compound; symmetry; theory; result
Na2LiP; P6_3/mmc, No. 194; r2SCAN; "nearest neighbours (Li–P) 2.63 Å; nearest neighbours (Na–Na) 2.92 Å"
PbYbBr4; P2/m, No. 10; r²SCAN+rVV10; "energy above hull 41 meV/atom; cohesive energy 3.48 eV/atom; density 5.82 g/cm³; formation energy with spin-orbit coupling -1.544 eV/atom"
Sc3Mg3In2; Pm, No. 6; r2SCAN; bulk modulus 59 GPa
CsRbTiSe2S; C2/m, No. 12; r²SCAN+rVV10; "hole mass (at 16° from c) 3.6 m_e; hole mass (at 16° from the normal to the bc plane) 5.8 m_e; hole mass (along b) 12 m_e"
SrLuSi4N7; P63mc; r2SCAN; "field gradient Vzz (Sr) -0.014 ×10²¹ V/m²; field gradient's asymmetry (Sr) 0.00; quadrupole coupling size (Sr) 0.101 MHz; highest NQR line (Sr) 0.017 MHz; field gradient Vzz (Lu) -2.38 ×10²¹ V/m²; field gradient's asymmetry (Lu) 0.00"
In5GaF8; I-4, No. 82; r2SCAN; energy of formation -2.08 eV/atom
Pb2CeF8; C2/m, No. 12; r²SCAN+rVV10; distance to the next valence band 0.10 eV
Mg2Ga2Se4S; P-3m1, No. 164; r²SCAN+rVV10; "electron density of states mass 0.18 m_e; effective density of conduction states at 300 K 1.8e+18 per cm³; distance to the next conduction band 0.56 eV; hole mass 1.7 m_e; hole density of states mass 3.4 m_e; effective density of valence states at 300 K 1.6e+20 per cm³"
RbCuPtSe3; P2_1/m, No. 11; r²SCAN+rVV10; "interband ε2 (0.5 eV) 1.6; interband ε2 (0.75 eV) 1.8; interband ε2 (1 eV) 4.5; interband ε2 (1.25 eV) 6.5; interband ε2 (1.5 eV) 11; interband ε2 (2 eV) 9.7"
YCd2SbO6; R3, No. 146; r2SCAN; "nearest neighbours (Sb–O) 1.99 Å; nearest neighbours (Cd–O) 2.21 Å; nearest neighbours (Y–O) 2.21 Å"
Ni3PdGe4; Pm; r2SCAN; "colour CIELAB (L*) 79; colour CIELAB (a*) 0.00; colour CIELAB (b*) 5; colour CIELAB (C*) 5"
BaSrNp2O6; Cmmm; r²SCAN+U; "electrons per atom (filled shells, O 2p) 4.9; band centre from the valence band top (filled shells, O 2p) -3.21 eV"
BaMg5In7; Imm2, No. 44; r2SCAN; volume 25.4 Å³/atom
Ag5Al2; C2/m, No. 12; r2SCAN; elastic constant (C46) 5.4 GPa
Ca2Ni2Ge; Fdd2; r2SCAN; "colour CIELAB (L*) 76; colour CIELAB (a*) -1; colour CIELAB (b*) 7; colour CIELAB (C*) 7"
CaMnF5; C2/c, No. 15; r²SCAN+U; "electron mass (along b) 2.7 m_e; electron mass (at 12° from a) 42 m_e"